First-principles data

wurtzite AlN, substitutional nickel on the aluminum site, charge +1, spin 1, about C3v symmetry, nucleus: Al with 4 N at 1.87 to 1.94 Å, 3.13 Å from the atom with the most spin, mean of 3 alike
functional: PBEsol on HSE06 geometries
remark: may be spin-contaminated; the isotropic part lacks core polarization
isotropic ²⁷Al hyperfine coupling a: 3.27 MHz
axial ²⁷Al hyperfine coupling b (A∥ = a + 2b): 0.65 MHz